Computed values

Q: What does HSE06@PBE give for a (10-10)-oriented potassium aluminum molybdate surface [P-3m1] (9.7 Å film)?
A: The theoretical Eg (direct) is 2.207 eV.

Q: What does PBE+D3(BJ) give for neutral interstitial H in selenium [P3_121] (27-atom cell, from the pure elements) (remark: doubtful: it includes the strain energy of another functional's geometry)?
A: The ΔEf is 1.04 eV.

Q: What does PBEsol give for neutral antisite Re on the Ru sublattice in RuRe [R-3m] (32-atom cell)?
A: The average outward relaxation of the first-neighbor shell around the defect is 0.009 angstrom and the largest displacement of a host atom is 0.013 angstrom.

Q: What does PBEsol+D3 give for a 2D sheet of GaInS2 (remark: doubtful)?
A: The CBM depth below vacuum is 4.32 eV.

Task: estimate the PBE result for CrMo3N4 [P-6m2] (remark: doubtful).
Answer: length of lattice vector a 2.818 angstrom and c lattice constant 11.17 angstrom

Q: What does SevenNet-l3i5 (machine-learned potential) give for Y2NiPtSb2 [P-4m2]?
A: The elastic-constant Debye temperature TD is 243.6 K.

Q: What does rev-vdW-DF2 give for a (0 0 1)-oriented pyrite-type platinum dibismuthide surface (13.4 Å film) (remark: doubtful: it includes the strain energy of another functional's geometry)?
A: The specific surface energy is 0.79 J m-2.

Q: What does r²SCAN give for Al2GaSrSi [P-3m1]?
A: The length of lattice vector a is 4.167 angstrom and the c lattice constant is 15.45 angstrom.